With DFT-r2SCAN, we obtain for tetragonal Ta<sub>2</sub>VRu (space group P4/mmm) a states at the Fermi level per eV per atom of its element (Ta 5d) of 0.24, a states at the Fermi level per eV per atom of its element (V 3d) of 0.73 and a states at the Fermi level per eV per atom of its element (Ru 4d) of 0.26.
Calculations on monoclinic FeCu<sub>5</sub> (space group C2/m) with DFT-r2SCAN yield a mean Bader charge (Fe) of 0.33 e and a mean Bader charge (Cu) of -0.07 e.
Calculations on rhombohedral YZn<sub>17</sub>Al (space group R3m) with DFT-r2SCAN yield a reflectance (450 nm) of 74 %, a reflectance (550 nm) of 73 %, a reflectance (633 nm) of 70 % and a reflectance (650 nm) of 70 %.
Calculations on Mg2IrIn3 (space group P63/mmc) with DFT-r2SCAN yield a quadrupole coupling size (In) of 248 MHz and a highest NQR line (In) of 38.8 MHz.
With DFT-r2SCAN, we obtain for hexagonal YMg<sub>7</sub> (space group P-6m2) a width of hyperbolic range of 0.00 eV and a mean interband ε2 from 800 to 2500 nm of 54.
With r2SCAN+rVV10 shifted to the HSE06 gap, we obtain for LiLaSe₂ (space group R-3m) a calculated onset above band gap of 0.82 eV, an onset of direct absorption at 10 per μm of 3.23 eV, a direct absorption at 589 nm of 0.00 per μm and an efficiency of an ideal solar cell 0.5 μm thick by direct absorption of 2.0 %.
Calculations on AgAu8Ge2 (space group C2/m) with DFT-r2SCAN yield a permittivity at 633 nm (ε1) of -16 and a permittivity at 633 nm (ε2) of 16.
Calculations on InSb2Se (space group P21/m) with r2SCAN+rVV10 yield a wavelength (dip in reflectance) of 610 nm and a reflectance (dip in reflectance) of 53 %.
With DFT-r2SCAN, we obtain for tetragonal Pd<sub>6</sub>CuZn (space group P4/mmm) a shear modulus of 43.1 GPa, a Young's modulus of 119 GPa, a Poisson ratio of 0.39, a density of 11.1 g/cm³, a hydrostatic bulk modulus of 175 GPa and a universal anisotropy index of 1.6.
Calculations on TiPdCu (space group I4mm) with DFT-r2SCAN yield a mean Bader basin volume (Ti) of 9.8 Å³, a mean Bader basin volume (Pd) of 18.7 Å³ and a mean Bader basin volume (Cu) of 14.2 Å³.
With DFT-r2SCAN, we obtain for tetragonal Cu<sub>3</sub>GeS<sub>4</sub> (space group I-42m) a states at the Fermi level per eV per atom of its element (Cu 3d) of 0.72, a states at the Fermi level per eV per atom of its element (Ge 4s) of 0.010, a states at the Fermi level per eV per atom of its element (Ge 4p) of 0.041 and a states at the Fermi level per eV per atom of its element (S 3p) of 0.59.
Calculations on tetragonal Sc<sub>2</sub>RuIn<sub>2</sub> (space group I4/mmm) with DFT-r2SCAN yield an electrons per atom (filled shells, Sc 3d) of 1.8, a band centre from the Fermi level (filled shells, Sc 3d) of -2.13 eV, an electrons per atom (filled shells, Ru 4d) of 7.5, a band centre from the Fermi level (filled shells, Ru 4d) of -2.32 eV, an electrons per atom (filled shells, In 5s) of 1.2 and a band centre from the Fermi level (filled shells, In 5s) of -5.55 eV.